Computed values

SiCl adsorbed on Ni(111); optB88-vdW//rev-vdW-DF2 (remark: the same calculation in rev-vdW-DF2 missed its lab check); E_form (ref. SiH4(g), HCl(g), H2(g)) -2.19 eV
interstitial H atom near the interface of a HfO2 layer on Si(001), 0.9 Å into the Si from interface 1, the upper (001) face of Si against HfO2, bonded to 1 O at charge +1, bonded to 1 Si at charge -1, Fermi level at the VBM of Si, against H2 molecules; HISS (remark: one site in one model; not checked against measurements); formation energy (q = 0) 1.53 eV; formation energy (q = -1) 1.51 eV
an O vacancy in amorphous In-Ga-Zn oxide (In:Ga:Zn = 3:1:1), mean over 4 sites with 3 In around the O site, Fermi level at the conduction band minimum, against ½O2; HSE (remark: a learned potential made the glass; not checked against measurements; some of its traps are shallow in r2SCAN, and may ionise in a larger cell); defect formation energy, q = 0 3.00 eV
Ru(tmm) adsorbed on Ru(0001), tmm: trimethylenemethane; r2SCAN+rVV10//rev-vdW-DF2 (remark: the same calculation in rev-vdW-DF2 missed its lab check); formation energy (reference species: Ru(s), CH4(g), H2(g)) 3.92 eV